First-principles data

r2SCAN gives GeV4S8 (F-43m, cubic) an occupied S 3p band center relative to the valence band maximum of -3.53 eV.

r²SCAN+rVV10 gives Na2AuSbCl6 (P1) an occupied Cl 3p band center relative to the valence band maximum of -2.58 eV.

r²SCAN+rVV10 gives Rb3LiCe2Se6 (C2/m) an occupied Se 4p band center relative to the valence band maximum of -0.99 eV.

r²SCAN+rVV10 gives Rb2SnBr6 (I4/m) an occupied Br 4p band center relative to the valence band maximum of -1.34 eV.

r²SCAN+U predicts that LiBaCeBr6 (P-31c, trigonal) has an occupied Br 4p band center relative to the valence band maximum of -2.28 eV.

r²SCAN+rVV10 predicts that CsLaCl4 (Pnma, orthorhombic) has an occupied Cl 3p band center relative to the valence band maximum of -1.37 eV.

r2SCAN predicts that Zn2SnGeAs4 (I-4) has an occupied Ge 4s band center relative to the valence band maximum of -9.58 eV, a germanium 4p occupation number per atom of 2.4, an arsenic 4s occupation number per atom of 1.7, an occupied As 4s band center relative to the valence band maximum of -10.97 eV, an arsenic 4p occupation number per atom of 4.0 and an occupied As 4p band center relative to the valence band maximum of -2.94 eV.

r²SCAN+rVV10 predicts that Cs2PaSI5 (I4mm) has an occupied S 3p band center relative to the valence band maximum of -0.85 eV, an iodine 5p occupation number per atom of 5.3 and an occupied I 5p band center relative to the valence band maximum of -1.52 eV.

r2SCAN gives Cm4Se7S (P1, triclinic) an occupied S 3p band center relative to the valence band maximum of -3.12 eV.

r²SCAN+U+rVV10 predicts that Tl5MnBr8 (C2, monoclinic) has an occupied Br 4p band center relative to the valence band maximum of -1.84 eV.

r²SCAN+rVV10 predicts that BiAuS2 (R-3m, rhombohedral) has an occupied S 3p band center relative to the valence band maximum of -2.96 eV.

r²SCAN+U+rVV10 predicts that PbFe2I8 (C2/m, monoclinic) has an occupied I 5p band center relative to the valence band maximum of -1.51 eV.

r²SCAN+rVV10 gives CsAuPaS3 (Cmcm) an occupied Pa 5f band center relative to the valence band maximum of -1.20 eV, a sulfur 3p occupation number per atom of 4.6 and an occupied S 3p band center relative to the valence band maximum of -3.88 eV.

r²SCAN+U+rVV10 gives CsBiVI6 (P312, trigonal) an occupied V 3d band center relative to the valence band maximum of -0.78 eV, an iodine 5p occupation number per atom of 5.4 and an occupied I 5p band center relative to the valence band maximum of -2.01 eV.

r²SCAN+U+rVV10 predicts that PbCd2MnCl8 (P2/m, monoclinic) has an occupied Mn 3d band center relative to the valence band maximum of -2.82 eV, a chlorine 3p occupation number per atom of 5.6 and an occupied Cl 3p band center relative to the valence band maximum of -2.16 eV.

r²SCAN+rVV10 predicts that TlCdAsCl6 (P312, trigonal) has an occupied As 4s band center relative to the valence band maximum of -9.38 eV, an arsenic 4p occupation number per atom of 2.2, a chlorine 3p occupation number per atom of 5.5 and an occupied Cl 3p band center relative to the valence band maximum of -2.44 eV.

r²SCAN+rVV10 predicts that In4IBrCl2 (P2/m) has an occupied Br 4p band center relative to the valence band maximum of -3.25 eV, a chlorine 3p occupation number per atom of 5.5 and an occupied Cl 3p band center relative to the valence band maximum of -3.08 eV.

r²SCAN+rVV10 gives ordered TlIn0.5Ga0.5Te2 (I-42m, tetragonal) an occupied Te 5p band center relative to the valence band maximum of -2.21 eV.

r²SCAN+rVV10 gives Tl2ZnBr3Cl (P21/m, monoclinic) an occupied Br 4p band center relative to the valence band maximum of -1.64 eV, a chlorine 3p occupation number per atom of 5.6 and an occupied Cl 3p band center relative to the valence band maximum of -2.06 eV.

r²SCAN+rVV10 predicts that C2H3KS3 (P21/c, monoclinic) has an occupied S 3p band center relative to the valence band maximum of -2.25 eV.

r²SCAN+rVV10 gives LaPoBr (Pnma, orthorhombic) an occupied Br 4p band center relative to the valence band maximum of -4.32 eV.

r²SCAN+rVV10 gives Rb2AgAcBr6 (P21/c, monoclinic) an occupied Ac 5f band center relative to the valence band maximum of -1.53 eV, a bromine 4p occupation number per atom of 5.5 and an occupied Br 4p band center relative to the valence band maximum of -1.78 eV.

r²SCAN+U gives BaCeCl5 (C2/c, monoclinic) an occupied Cl 3p band center relative to the valence band maximum of -2.90 eV.

r²SCAN+rVV10 predicts that CeAgBr6 (P-1, triclinic) has an occupied Br 4p band center relative to the valence band maximum of -1.80 eV.

r²SCAN+rVV10 predicts that Cs2Pb2S3 (P21/c, monoclinic) has an occupied S 3p band center relative to the valence band maximum of -1.79 eV.

r²SCAN+rVV10 predicts that Tl2AgGeBr5 (Cmc21, orthorhombic) has an occupied Ge 4s band center relative to the valence band maximum of -6.42 eV, a germanium 4p occupation number per atom of 1.6, a bromine 4p occupation number per atom of 5.3 and an occupied Br 4p band center relative to the valence band maximum of -2.31 eV.

r2SCAN gives BaCe2ZnS5 (I4/mcm, tetragonal) an occupied Zn 3d band center relative to the valence band maximum of -7.57 eV, a sulfur 3p occupation number per atom of 4.9 and an occupied S 3p band center relative to the valence band maximum of -3.12 eV.

r²SCAN+rVV10 predicts that K2Pd3ThS6 (Fmmm) has an occupied Th 5f band center relative to the valence band maximum of -1.53 eV, a sulfur 3p occupation number per atom of 4.6 and an occupied S 3p band center relative to the valence band maximum of -2.48 eV.

r²SCAN+rVV10 predicts that Pb2AtBr3 (P3m1) has an occupied Br 4p band center relative to the valence band maximum of -2.20 eV.

r²SCAN+rVV10 predicts that K3La2ScTe6 (C2/m, monoclinic) has an occupied Sc 3d band center relative to the valence band maximum of -1.61 eV, a tellurium 5s occupation number per atom of 1.8, an occupied Te 5s band center relative to the valence band maximum of -9.86 eV, a tellurium 5p occupation number per atom of 4.8 and an occupied Te 5p band center relative to the valence band maximum of -1.46 eV.

r²SCAN+rVV10 predicts that LaMg3As3 (R-3, rhombohedral) has an occupied As 4p band center relative to the valence band maximum of -1.80 eV.

r²SCAN+rVV10 gives Rb2BeSnTe4 (Fddd, orthorhombic) an occupied Te 5s band center relative to the valence band maximum of -10.32 eV, a tellurium 5p occupation number per atom of 4.5 and an occupied Te 5p band center relative to the valence band maximum of -1.76 eV.